Ta3N2 [R-3c]
functional: MACE-MPA-0 (machine-learned potential)
K0: 304 GPa

NiAs-type magnesium selenide, +0.75% biaxial strain in the (0001) plane
functional: MS0
computed minimum direct band gap: 3.324 eV
expt.: unstrained MgSe (zincblende, F-43m): band gap = 4.0 eV

Cd1 Pb1 S2 [No. 160]
functional: SCAN+rVV10
average volume per atom: 29.1 Å^3/atom

Ca2 O6 Ti1 Zr1 [No. 12]
functional: rigid-ion Morse (force field)
remark: without LO-TO splitting
highest Γ-point phonon frequency: 904 cm⁻¹

Sn2Ge3S2Te3 [Cm]
functional: DFT-r2SCAN
E_f: -0.17 eV/atom

Cr1 O2 Sn1 [No. 194]
functional: PET-OMat-S (machine-learned potential)
softest optical mode frequency at q = 0 (negative if unstable): 40.84 cm⁻¹

PdMn7 [Fm-3m]
functional: MACE-MPA-0 (machine-learned potential)
remark: without LO-TO splitting
highest Γ-point phonon frequency: 215 cm⁻¹

zinc-blende mercury(II) telluride, -4.5% biaxial strain in the (001) plane, other dimensions held
functional: Stillinger-Weber (force field)
softest optical mode frequency at q = 0 (negative if unstable): 184.7 cm⁻¹

stannous iodide (SnI2) [No. 166]
functional: rev-vdW-DF2
E_f: -0.82 eV/atom
expt.: SnI2 (C2/m): formation enthalpy = -143.5 kJ/mol (298 K)

Mo2 O8 W1 [No. 164], +3% biaxial strain in the (0001) plane
functional: BEEF-vdW
average DOS within approximately ±0.4 eV of the Fermi level: 0.323 states/eV per atom

In1 Pd2 Ti1 [No. 123]
functional: DFT-HSE06
average volume per atom: 16.7 Å^3/atom

Cd1 Li2 Mg1 Sb2 [No. 115]
functional: DFT-PBEsol
remark: without LO-TO splitting
highest Γ-point phonon frequency: 322 cm⁻¹

Nb2Cu [Fmmm]
functional: DFT-HSE06
softest optical mode frequency at q = 0 (negative if unstable): 116.3 cm⁻¹

Ru1 Si2 Zr2 [No. 71], +1% uniaxial strain along [001]
functional: AM05
average volume per atom: 16.5 Å^3/atom

Ca1 Cs2 S1 Te1 [No. 46]
functional: OFR2
average volume per atom: 42.3 Å^3/atom

Cu6 Se8 Sn1 W1 [No. 216]
functional: vdW-DF3-opt1
E_f: -0.26 eV/atom